Computed values

reaction Hf(N(CH3)2)3Cp(NH)* + H* → Hf(N(CH3)2)2Cp(NH)* + HN(CH3)2* on Hf/N-terminated HfN(100) by rev-vdW-DF2 (remark: this method puts whole depositions too far uphill) → Δ<sub>r</sub>E for separately adsorbed species 0.09 eV
bare alpha-Al<sub>2</sub>O<sub>3</sub>(0001), ligand transfer O* + PCl3 → O-PCl2* + Cl*, which hands Cl to a top Al atom (originally bonded to 3 O), 1.37 nm² slab cell by HSE06-D3(BJ)//r²SCAN+rVV10 (remark: not checked against measurements; other bonds change too) → energy change from the separated reactants to the product -4.93 eV